First-principles data

[MACE-MPA-0 (machine-learned potential)] lanthanum yttriate (P3m1): formation energy = -3.60 eV/atom
[PBE] ScInGaN₃ (scandium indium gallium nitride) (Cm): formation energy = -0.65 eV/atom